First-principles data

DFT-HSE06 predicts that SrZn4Sn in F-43m has a theoretical band gap of 0.0 eV.

GAM gives WSSe in P3m1 (P3m1 order with 20% unlike pairs) (remark: doubtful: it includes the strain energy of another functional's geometry) a formation energy of -0.2 eV/atom.

r2SCAN-L gives Ca4NiCu3 in Pmm2 a density of states within about 0.2 eV of the Fermi level of 0.447 states/eV per atom.

DFT-r2SCAN predicts that PbBi2O6 in P-31m has a volume of 16 Å³/atom.